Computed values

According to DFT-PBE, Zr₅GaSb₂ (I4/mcm, No. 140) has a volume of 21.5 A^3/atom. At the DFT-r2SCAN level, CoIr₂Pd₂ (P3̄m1, No. 164) shows a maximum atomic magnetic moment μ_max of 2.22 μB, a magnetization of 0.00 T, a magnitude of the spin polarisation P at the Fermi energy of 0.0 % and a lowest energy among non-FM spin configurations, referenced to FM of -37 meV per magnetic atom. At the DFT-r2SCAN level, KCuFeSe₂ (I4̄m2, No. 119) shows a maximum atomic magnetic moment μ_max of 3.18 μB, a magnetization of 0.00 T and a lowest energy among non-FM spin configurations, referenced to FM of -26 meV per magnetic atom. At the rev-vdW-DF2 level, GeH₂F₂ (Fmm2, No. 42) shows a magnetic moment of 0.00 μB per atom. According to r²SCAN+U, Cs3Co2O5 (C2/m) (remark: the magnetic order is undecided) has a magnetic moment of 0.00 μB per atom. According to DFT-HSE06, RbFe₃O₆ (P6₃/m, No. 176) has a HSE06 band gap of 2.15 eV. According to r²SCAN+rVV10, Cs₂AgYCl₆ (Fm3̄m, No. 225) has an E_form of -2.23 eV atom⁻¹. According to DFT-r2SCAN, LaAuO₃ (Pbcm, No. 57) has a shear modulus of 51 GPa and an elastic modulus of 133 GPa. According to DFT-r2SCAN, La₃U₂Pt₂In₄ (Pbam, No. 55) has a volume of 26.8 A^3/atom. According to DFT-r2SCAN, LiCuSe (P4/nmm) has a theoretical E_gap of 1.22 eV. According to DFT-r2SCAN, YRh2Al3 (P6/mmm) has a theoretical E_gap of 0.00 eV. According to DFT-r2SCAN, CuPa2O6 (Immm) has a magnetic moment of 0.00 μB per atom. According to DFT-PBE, KBeP (P63/mmc) has a volume of 21.0 A^3/atom. According to DFT-r2SCAN, CuNbS₂ (P6₃mc, No. 186) has a volume of 16.5 A^3/atom. At the PBEsol+DMFT at 600 K, paramagnetic level, lithium manganese orthosilicate (Pmn2₁, No. 31) (double counting: following, kelvin: 600) shows an Eg (DMFT, paramagnetic) of 5.0 eV, a maximum persistent local moment μ_loc (one Cartesian component, paramagnetic DMFT) of 4.8 μB and a largest instantaneous local magnetic moment along one axis from DMFT of 4.86 μB. At the DFT-r2SCAN level, nickel tetrafluoride (C2/m, No. 12) shows a theoretical E_gap of 0.00 eV.